First-principles data

Ga2ScLu3Sr9O18 (#165), (11-20) surface plane by r²SCAN -> ionization energy 3.8 eV
Ba4W3S7 (Fm-3m), (100) surface by r²SCAN -> ionization energy 2.9 eV
Sn4ZrGaInO13 (#12), (100) surface plane by r²SCAN -> ionization energy 7.0 eV
Mn2Y2O7 (#227), (211) surface plane by r²SCAN -> ionization energy 5.1 eV
Bi6Cu5O12 (P-1), (001) surface by r2SCAN+U+rVV10 -> ionization energy 4.8 eV
HgRhSiO4(OH) (Pnma), (100) surface by PBEsol -> ionization energy 5.6 eV
Al3VO6 (P-1), (10-2) surface by r2SCAN+U -> ionization energy 4.8 eV
FeGaO3 (gallium iron oxide) (#12), (100) surface plane by r²SCAN -> ionization energy 6.0 eV
Sn3Zn2CdN6 (#33), (320) surface plane by r2SCAN+rVV10 -> ionization energy 5.2 eV
MoMgSrBaO6 (#216), (110) surface plane by r²SCAN -> ionization energy 5.7 eV
AlBe3CuO5 (#160), (11-20) surface plane by r²SCAN -> ionization energy 4.8 eV
ScNaSe2 (#166), (10-14) surface plane by r²SCAN -> ionization energy 5.2 eV